DFT results

Iridium substituting for molybdenum (site 1 of 2) in delta3-molybdenum mononitride (x_Ir = 12.5%) was studied in LDA, where its density of states within about 0.4 eV of the Fermi level equals 0.385 states/eV per atom.